Simulation summary

crystal & case & functional & remark & result \\
\hline
180° domain wall parallel to (10-10) in ZnO (wurtzite, P6_3mc) & the zigzag inversion boundary IDB*, at -2% biaxial strain across the polar axis & HSE06 on r2SCAN+rVV10 geometries & not checked against measurements; small changes of the gap are unreliable & computed energy gap (of a single domain, on the supercell's k-mesh) 2.5 eV; computed energy gap (with the walls, on the supercell's k-mesh) 2.5 eV; valence band edge relative to the single-domain value 0.04 eV; change in conduction band minimum from the single-domain value 0.04 eV \\
TiO$_2$/ZrO$_2$ superlattice (anatase structure, (100) orientation) & 2 and 1 cation planes in turn, stress-free, space group C2/m & DD-PBE0 on r2SCAN+rVV10 geometries & not checked against measurements & computed energy gap 3.9 eV \\
wurtzite AlN with Nd on 25% of the cation sites & stress-free, one quasi-random Al36Nd12N48 cell & HSE06 on r2SCAN+rVV10 geometries & this method missed its lab check; 4f levels left out & computed energy gap (counting any defect levels) 3.5 eV \\
wurtzite-structure Al$_{0.75}$Sc$_{0.25}$N with 8.33% of its cation sites occupied by Y & (0001) film at +3% biaxial strain, one quasi-random Al32Sc12Y4N48 cell & HSE06 on r2SCAN+rVV10 geometries & this method missed its lab check & computed energy gap (counting any defect levels) 3.9 eV \\